B2GP-PLYP-D3(BJ)//ωB97X-D3(BJ) run on gas-phase ion-pair formation e⁻ + ZnMe2(OMe2) → ZnMe(OMe2)⁺ + CH3⁻ + e⁻ (remark: not checked against measurements) finished: thermochemical threshold energy at 0 K = 8.29 eV
r2SCAN+rVV10 run on Re(0001) with 1.0 Cl per nm² on its terrace, etch step *ReCl + *Cl → ReCl2(g) (the Re is an adatom, and takes Cl from the terrace), 1.05 nm² cell (remark: not checked against measurements; a higher saddle may lie on the way; the open-shell product is less sure) finished: overall barrier (largest rise from any state to a later one, desorption included) = 6.16 eV
r2SCAN+rVV10//rev-vdW-DF2 run on reaction 1.321 MoSi2(s) + MoF5(g) → 0.4643 Mo5Si3(s) + 5/4 SiF4(g) (remark: this method missed its lab check, putting depositions too far uphill) finished: electronic reaction energy = -5.42 eV, reaction free energy with each gas at 1 bar (200 °C) = -5.34 eV, reaction free energy with each gas at 1 bar (300 °C) = -5.33 eV, reaction free energy with each gas at 1 bar (400 °C) = -5.32 eV
transition-state theory on r2SCAN+rVV10 (no better than guessing on published processes) run on bare Ru(0001) versus methylated amorphous SiO2 (a model of SiOCH), with 2.8 Si-CH3 and 1.4 OH per nm², initial uptake of (1,3-cyclohexadiene)(p-cymene)ruthenium after the inhibitor acetic acid (100 Pa; a full layer wherever it stays), precursor at 10 Pa (remark: this method missed its lab check on sticking probabilities; first steps on ideal surfaces, not a film's selectivity; one patch of a glass that a learned potential made; the slab may have a lower form; this approach missed its lab check on selectivity; uptake on Ru(0001) is rough; uptake on SiOCH is rough) finished: log10 of the uptake rate on Ru(0001) over that on SiOCH (150 °C) = -17.1, log10 of the uptake rate on Ru(0001) over that on SiOCH (250 °C) = -13.0
ωB97X-D3(BJ) run on transition state for the gas-phase ligand-exchange reaction WF₆ + SiH₂Cl₂ → WHF₅ + SiHCl₂F, singlet path finished: magnitude of the imaginary frequency = 66 cm-1, W-Si distance (additional bond between the two reactants) = 3.02 Å, W-Si Mayer bond order (additional bond between the two reactants) = 0.17, total Hirshfeld charge on the first reactant's atoms = -0.01 e
RPBE ΔSCF on r2SCAN+rVV10 geometries run on gaseous 2,2,2-trifluoroethanol (CF3CH2OH), C atom (bonded to 3 F and C), isolated molecule finished: core-level C 1s binding energy (from the vacuum level, calibrated to one measured line) = 298.13 eV, core-level C 1s binding-energy shift (relative to C bonded to 4 H in gaseous CH4) = 7.29 eV
r2SCAN+rVV10 run on antipolar orthorhombic (Pbca) HfO2 with Ce on 12.5% of the cation sites, with the dopants clustered on neighbouring sites, stress-free, Hf28Ce4O64 cell finished: effective coordination number of Ce = 6.8, mean bond length of Ce = 2.267 Å, effective coordination number of Hf = 6.8, mean bond length of Hf = 2.139 Å, effective coordination number of O = 3.4, mean bond length of O = 2.149 Å
RPBE run on θ-TaN [P-6m2], F on N's site (remark: not checked against measurements) finished: lowest principal value of the elastic dipole (positive if it expands the crystal) = 5.5 eV, middle principal value of the elastic dipole (positive if it expands the crystal) = 5.5 eV, highest principal value of the elastic dipole (positive if it expands the crystal) = 14.9 eV
r2SCAN+rVV10 run on tetragonal (P42/nmc) ZrO2 with Ce on 6.25% of the cation sites, clamped to the polar phase's (111) plane at -3% biaxial strain, in its own lowest orientation, one quasi-random Zr30Ce2O64 cell (remark: the tetragonal cell is distorted, and is tetragonal only on average) finished: volume per cation site = 34.87 Å³, mean in-plane stress (positive if tensile) = 0.1 GPa
ωB97M-V//ωB97X-D3(BJ) run on gaseous Hf(EtCp)(NMe2)3, name: tris(dimethylamido)(ethylcyclopentadienyl)hafnium (remark: not checked against measurements) finished: vertical ionization energy = 7.12 eV, adiabatic ionization energy = 6.68 eV
DFT-LDA run on wurtzite Al₀.₆₇Sc₀.₃₃N alloyed with Y at 4.17% of the cation sites, stress-free, one quasi-random Al30Sc16Y2N48 cell, uniform polarization reversal through the layered hexagonal structure (remark: the same calculation in r2SCAN+rVV10 missed its lab check; real films switch at far lower fields) finished: intrinsic coercive field from the path's steepest slope (forward) = 8.1 MV/cm, intrinsic coercive field from the path's steepest slope (backward) = 8.7 MV/cm
RPBE//r2SCAN+rVV10 run on Si(001)-2x1:Cl, reaction GeH2(g) + Cl* → GeH2Cl* (insertion in a surface bond) at a surface Ge atom next to Ge, 2.36 nm² cell (remark: not checked against measurements; a barrierless path may exist) finished: activation barrier (from the adsorbed state) = 0.04 eV, transition-state energy (relative to the separated reactants) = 0.23 eV, reverse barrier = 1.83 eV, overall barrier (largest rise from any state to a later one) = 0.23 eV
HISS run on Cl on O's site in amorphous InGaZnO4 (cooled at 3 K/ps), at an O site originally bonded to Ga at 1.89 Å, Ga at 1.89 Å, Ga at 1.92 Å (remark: a learned potential made the glass; not checked against measurements; one site in one model; includes a lasting rearrangement of the glass) finished: transition level below conduction band (+1/-1) = -0.48 eV
r2SCAN-D4//ωB97X-D3(BJ) run on dissociative ionization of gas-phase MoCl₄Br by electron impact to give MoCl₄⁺ + Br + 2e⁻ (remark: not checked against measurements) finished: thermochemical threshold energy at 0 K = 10.12 eV
r²SCAN run on 4H-silicon carbide [P6₃mc], defect pair of interstitial C and N in an interstitial position, 4H polytype, charge -1, C1 symmetry, local vibrational mode: the 7th highest of 7, mostly of atoms other than the defect's N and C, in a phonon gap (remark: its lab check passed, but had no case like this) finished: harmonic wavenumber = 695 cm-1, harmonic wavenumber (¹³C in place of ¹²C at the defect's C) = 694 cm-1, harmonic wavenumber (¹³C in place of ¹²C at a nearby C) = 682 cm-1
r2SCAN+rVV10 run on bare Ru(0001), Cl atom (in Cl3OW; bonded to W, and to 2 Ru of the surface) of reacted WOCl4 (split into Cl3OW (on Ru) and Cl (on Ru)), coverage 0.99 per nm² (remark: other products may be lower) finished: bond length Cl-W = 2.68 Å, shortest bond length Cl-Ru (to the surface) = 2.46 Å, longest bond length Cl-Ru (to the surface) = 2.67 Å, height above the adsorbate-free surface's top heavy atom = 2.2 Å
HSE run on magnesia, Cd-on-Mg substitution, in its lowest form at each charge (remark: not checked against measurements) finished: relaxation volume (charge +1, Fermi level at the valence band top) = 8.4 Å³, relaxation volume (charge +1, Fermi level at the conduction band bottom) = 18.7 Å³
ωB97M-V//ωB97X-D3(BJ) run on gas-phase dissociative attachment (e + IrBr(CO) → CO + IrBr⁻) (remark: not checked against measurements; a ground state's spin is unsure) finished: thermochemical threshold energy at 0 K = 0.50 eV
r2SCAN+rVV10 run on AlEt3 adsorbed on bare anatase TiO2(101), coverage 0.86 per nm², intact (remark: at best metastable, as a reacted form is lower in r2SCAN+rVV10) finished: deformation energy of the surface = 0.50 eV, deformation energy of the adsorbate = 0.82 eV, interaction energy of the deformed adsorbate and surface = -3.33 eV, nonlocal dispersion term of the adsorption energy = -0.62 eV
GGA-PBEsol run on NbPd₂ [Immm], r2SCAN structure, axes a < b < c finished: ballistic conductance per area (across the (001) plane) = 0.588 ×10¹⁵ S/m², ballistic conductance per area (across the (100) plane) = 1.08 ×10¹⁵ S/m², ballistic conductance per area (across the (010) plane) = 0.934 ×10¹⁵ S/m², ballistic conductance per area (across the (110) plane) = 1.05 ×10¹⁵ S/m², ballistic conductance per area (across the (101) plane) = 1.06 ×10¹⁵ S/m², ballistic conductance per area (across the (011) plane) = 0.880 ×10¹⁵ S/m²
ωB97M-V//ωB97X-D3(BJ) run on the gas-phase dissociation AlEt3⁺ → AlEt2 + C2H5⁺ (remark: not checked against measurements) finished: dissociation energy at 0 K = 3.16 eV
r2SCAN + a Boltzmann size-effect model run on CaPt5 [P6/mmm], (11-20) top surface, current along [0001], single crystal with fully diffuse surfaces (remark: not checked against measurements; its bulk resistivity comes from a calculation that missed its lab check) finished: thin-film resistivity at 295 K (5 nm thick) = 17.4 μΩ cm, thin-film resistivity at 295 K (10 nm thick) = 15.6 μΩ cm, thin-film resistivity at 295 K (20 nm thick) = 14.5 μΩ cm
r²SCAN run on rock salt AlN with Ca on 4.17% of the cation sites and Ta on 2.08% of the cation sites, stress-free, one quasi-random Al45Ca2TaN48 cell (remark: the same calculation in r2SCAN+rVV10 missed its lab check) finished: energy relative to the wurtzite phase = 337.8 meV per formula unit
optB88-vdW//rev-vdW-DF2 run on CF₂* on Ir(111) (remark: the same calculation in rev-vdW-DF2 missed its lab check) finished: formation energy (against HF(g), CH4(g) and H2(g)) = 1.81 eV